Computed values

compound & case & theory & in-plane film stress, averaged over the two in-plane directions (tensile > 0) [GPa] \\
\hline
m-ZrO$_{2}$ (P21/c) & coherent with the (011) plane of the polar phase at 0% biaxial strain, in its own most stable orientation & r2SCAN+rVV10 & 10.1 \\